We ran G₀W₀@r2SCAN (with r2SCAN's spin-orbit coupling added) on ordered Cd0.2Zn0.8S (space group I-4) and found that its minimum vertical band gap from one-shot GW with spin-orbit coupling is 3.32 eV and its smallest vertical gap minus band gap by single-shot GW including spin-orbit effects is 0.00 eV.
We ran G₀W₀@r2SCAN (with r2SCAN's spin-orbit coupling added) on InPO4 (space group P6222) and found that its minimum vertical band gap from one-shot GW with spin-orbit coupling is 6.88 eV and its smallest vertical gap minus band gap by single-shot GW including spin-orbit effects is 0.16 eV.
When Ca2Ga2Se2S3 (space group P-3m1) is calculated with G₀W₀@r2SCAN (with r2SCAN's spin-orbit coupling added), the minimum vertical band gap from one-shot GW with spin-orbit coupling is 2.37 eV and the smallest vertical gap minus band gap by single-shot GW including spin-orbit effects is 0.00 eV.
We ran G₀W₀@r2SCAN on CaO2 (space group I4/mmm) and found that its minimum vertical band gap from one-shot GW with spin-orbit coupling is 6.57 eV and its smallest vertical gap minus band gap by single-shot GW including spin-orbit effects is 0.15 eV.
We ran G₀W₀@r2SCAN (with r2SCAN's spin-orbit coupling added) on BaY2Si2O7F2 (space group P-1) and found that its minimum vertical band gap from one-shot GW with spin-orbit coupling is 8.20 eV and its smallest vertical gap minus band gap by single-shot GW including spin-orbit effects is 0.00 eV.
We ran G₀W₀@r2SCAN (with r2SCAN's spin-orbit coupling added) on Mg2ZnO3 (space group Immm) and found that its minimum vertical band gap from one-shot GW with spin-orbit coupling is 6.36 eV and its smallest vertical gap minus band gap by single-shot GW including spin-orbit effects is 0.72 eV.
We ran G₀W₀@r2SCAN (with r2SCAN's spin-orbit coupling added) on scheelite CaWO4 and found that its minimum vertical band gap from one-shot GW with spin-orbit coupling is 6.53 eV and its smallest vertical gap minus band gap by single-shot GW including spin-orbit effects is 0.00 eV.